Os (space group #194), unsupported (0001) film with a thickness of 0.65 nm, made, 3-atomic-layer slab, ordered N adsorption on the top side at a coverage of 7.7 × 10¹⁴ atoms/cm² / DFT (r2SCAN) / adsorption height of N relative to the highest film atom: 1.14 Å / closest contact distance from adsorbed nitrogen to any osmium atom: 1.95 Å